First-principles data

Calculations on a free-standing (111) film of 5 cation layers cut from cubic (Fm-3m) HfO2 (bare, held to its symmetry) with LDA on r²SCAN+rVV10 geometries (remark: not checked against measurements; keeps its phase only while its symmetry is held) yield a surface energy (mean of both faces) of 1.30 J/m^2, an E_rel (reference: bulk monoclinic P21/c) of 522.9 meV per cation and a magnitude of the vacuum-level offset between the two faces of 0.00 eV.
Calculations on an unsupported (112) nanosheet comprising 8 cationic layers of t-Hf0.5Zr0.5O2 (P42/nmc) (alternating Hf/Zr planes, coverage of 1 O_ads (peroxo) per 37 Å² per side, indexed to a 3.6 × 3.6 × 5.2 Å cell) with LDA on r²SCAN+rVV10 geometries (remark: not checked against measurements) yield a surface energy (mean of both faces, relative to the crystal and free O2 at 0 K) of 1.48 J/m^2, a ΔE vs. bulk m-phase (P21/c) and free O2 at 0 K of 508.7 meV per cation, a parent-crystal ΔE vs. bulk monoclinic (P21/c) of 84.7 meV per cation and a magnitude of the vacuum-level offset between the two faces of 0.00 eV.
With r²SCAN+rVV10, we obtain for an m-ZrO2 (001) slab in vacuum (P21/c, 3 cation layers) (nothing adsorbed on either face) (remark: not checked against measurements; it may have no barrier to the lower form; only metastable) a surface energy (mean of both faces) of 2.02 J/m^2, an E_rel (reference: bulk monoclinic P21/c) of 1126.3 meV per cation, a relative energy (vs. this slab's lowest-energy structure found) of 161 meV per cation and a magnitude of the vacuum-level offset between the two faces of 0.23 eV.
Calculations on a free-standing (100) film of 8 cation layers cut from anatase (I41/amd) TiO2 (2×1 cell, with 2 H2O taken up on each face per 72 Å² cell) with r²SCAN on r²SCAN+rVV10 geometries (remark: the same calculation in r2SCAN+rVV10 missed its lab check) yield a surface energy (mean of both faces, relative to the crystal and free H2O at 0 K) of 0.38 J/m^2 and a binding energy per adsorbed H2O relative to the pristine film (negative for favorable binding) of -0.913 eV.
With RPBE//rev-vdW-DF2, we obtain for the vanadium trialuminide (211) surface [I4/mmm, tetragonal] (outer planes as cut: Al/Al/V/Al at depths of 0.0/0.4/0.8/1.2 Å, axes: 3.8 × 3.8 × 8.3 Å) (remark: not checked against measurements) a surface energy (at mid-range chemical potentials) of 1.90 J/m^2.
Calculations on free-standing α-Al2O3 in the corundum structure (R-3c, (11-20) slab, thickness = 6 cation layers) (hkl in the 4.8 × 4.8 × 13.0 Å cell setting, 4 HF/36 Å² adsorbed on each face) with PBEsol on r²SCAN+rVV10 geometries (remark: not checked against measurements) yield a surface energy (mean of both faces, relative to the crystal and free HF at 0 K) of -1.19 J/m^2, an energy above the bulk α polymorph (corundum, R-3c) plus free HF at 0 K of -219.6 meV per cation and a binding energy per adsorbed HF relative to the pristine film (negative for favorable binding) of -1.855 eV.